Computed values

## In2S2Se in C2, #5
rVV10 results
remark: doubtful: it includes the strain energy of another functional's geometry
formation energy: -0.6 eV/atom

## HfTi4N5 in Immm
GGA-PBE results
formation energy: -1.7 eV/atom